Computed values

According to r2SCAN, Y8Ag2Zn (C2/m, #12) has an Y-4d N(EF) per eV per Y atom of 0.76, an Ag-4d N(EF) per eV per Ag atom of 0.045 and a Zn-3d N(EF) per eV per Zn atom of 0.018.